CePt (R-3m) by PET-OMat-S (machine-learned potential) → energy relative to the Cmcm structure 678.8 meV/atom